Calculated properties

- Sn3S4 (R-3m): hybrid DFT (HSE06) computed Eg 0.00 eV
- VCr4Ga (C2/m): hybrid DFT (HSE06) computed Eg 0.00 eV
- TiInI4 (C2/m): hybrid DFT (HSE06) computed Eg 1.10 eV
- Cu2CeSrSi2 (P-3m1): DFT (r2SCAN) computed Eg 0.00 eV